With r²SCAN+rVV10, we obtain for triclinic TlRe3Se4Cl2 (space group No. 2) a formation enthalpy of -0.73 eV atom⁻¹.